First-principles data

DFT (LDA) run on monoclinic IrMnCl₆ (space group C2, monoclinic), 2D sheet, 2 monolayers finished: largest local spin magnetic moment μ_spin = 3.673 μB